| Compound | Case | Method | Remark | Minimum bond distance r_min(Hf–O) [Å] | Maximum Hf–O bond length [Å] | d(Hf–O_ads) [Å] |
|---|---|---|---|---|---|---|
| hydroxylated m-HfO2(-111) slab with 2.3 singly coordinated and 2.3 bridge-bonded OH groups per nm² of surface | surface Hf atom (bonded to 6 O, and to O of the adsorbate; 1.5 Å below the adsorbate-free surface's top heavy atom) beside the adsorbed product of the step O-H* + Hf(MeCp)2Me(OMe) → O-Hf(MeCp)2(OMe)* + CH4, coverage = 0.76/nm2 | r2SCAN+rVV10 | the product may have lower forms | 2.08 | 2.25 | 2.24 |